Within PBEsol, the band of the bend of OH bonded to Si (mixed with the motion of the slab's own bonds; Si-O stretch of OH bonded to Si; 2 modes per cell) at the reacting site before the step O-HfCl3* + H2O2 → O-HfCl2(OOH)* + HCl (earlier: HfCl4 binds at O-H and loses Cl as HCl) on α-cristobalite SiO2(101) surface with 4.9 single silanol groups per nm² (lateral cell size 1.6 nm²) (remark: not checked against measurements; less sure, as it couples to atoms that were held) is found to have a surface-normal component of the infrared intensity per cell of 120 km/mol.